DFT results

1. a-InGaZnO4 (low density, 5.24 g/cc), O atom (neighbours Ga at 1.87 Å (which has 4 O), In at 2.04 Å (5 O), In at 2.11 Å (4 O); 2.51 Å from the defect) at an O vacancy holding one H (charge -1; as H on metal; the missing O was bonded to 1 Ga and 2 Zn; nearest metals Zn at 1.3 Å, Zn at 1.6 Å, Ga at 1.7 Å, In at 3.1 Å and Zn at 3.5 Å): r²SCAN (remark: such values missed their lab check; a learned potential made the glass; metals trap two of the electrons, and in HSE06 such forms are almost never as stable as charge +1) NQCC C_Q for ¹⁷O 4.48 MHz, η_Q 0.80